Computed values

compound	symmetry	case	functional	migration barrier for F by vacancies along the easiest path [eV]
manganous fluoride	No. 141	ion: F, by: vacancy, directions: 1	r2SCAN+U (on a learned potential's structures, which DFT didn't relax again where its forces were small, with any size correction from that potential's own relaxations)	0.16
PrClF2	P-3m1	-	r2SCAN+rVV10 (on a learned potential's structures, which DFT didn't relax again where its forces were small, with any size correction from that potential's own relaxations)	0.09
Hg2NiF6	No. 147	ion: F, by: vacancy, directions: 1	r2SCAN+U+rVV10 (on a learned potential's structures, which DFT didn't relax again where its forces were small, with any size correction from that potential's own relaxations)	0.27
Ca2NiF6	P-3	ion: F, by: vacancy, directions: 1	r2SCAN+U+rVV10 (on a learned potential's structures, which DFT didn't relax again where its forces were small, with any size correction from that potential's own relaxations)	0.21
BaSbF7	P-1	ion: F, by: vacancy, directions: 1	r2SCAN (on a learned potential's structures, which DFT didn't relax again where its forces were small, with any size correction from that potential's own relaxations)	0.24
cubic perovskite thallium manganese trifluoride	-	ion: F, by: vacancy, directions: 1	r2SCAN+U (on a learned potential's structures, which DFT didn't relax again where its forces were small, with any size correction from that potential's own relaxations)	0.43